RPBE//rev-vdW-DF2 run on the reaction AlH(CH3)F* → AlH(CH3)* + F* on Al/Ir-terminated IrAl(110) (remark: the saddle has no imaginary mode on a rigid slab) finished: E_a,app (from the gas-phase reactant) = -1.37 eV
rev-vdW-DF2 run on the reaction AlH2(Me-amd)* → AlH(Me-amd)* + H* on Ir(111), Me-amd: N,N'-dimethylacetamidinate (remark: this method missed its lab check) finished: E_a,app (from the gas-phase reactant) = -4.06 eV
rev-vdW-DF2 run on dissociation of adsorbed HCOOH into adsorbed HCOO and H on Mo(110) with 2.3 preadsorbed Cp ligands per nm², supercell area of 1.75 nm² (remark: this method missed its lab check on clean surfaces' barriers; any barrier to entering the layer is left out) finished: E_a,app (from the gas-phase reactant) = -1.16 eV
optB88-vdW//rev-vdW-DF2 run on reaction Ru(EtCp)(dmpd)* → Ru(EtCp)* + dmpd* on Ru(0001) precovered with 10.1 H per nm², 1.59 nm² cell, dmpd: 2,4-dimethylpentadienyl (remark: the same calculation in rev-vdW-DF2 missed its lab check on clean surfaces' barriers; the search may have missed a lower arrangement of the layer; any barrier to entering the layer is left out; only an estimate, as no saddle converged; further bonds break past the saddle) finished: E_a,app (from the gas-phase reactant) = -0.63 eV